Computed values

vdW-DF2 run on Mo(CO)6 on clean Ni(111), 1.20 intact molecules per nm² (remark: at best metastable, as a reacted form is lower in r2SCAN+rVV10) finished: shortest C-Ni bond length between adsorbate and surface = 1.88 Å
rev-vdW-DF2 run on Al/Ni-terminated NiAl(110) with adsorbed CH3N(C)CH2CH2N(CH2)CH3 finished: minimum adsorbate–surface C–Ni distance = 1.92 Å, minimum adsorbate–surface C–Al distance = 2.24 Å, minimum adsorbate–surface N–Al distance = 2.14 Å, longest C–N bond in the adsorbed species = 1.51 Å, C–C bond length in the adsorbate = 1.53 Å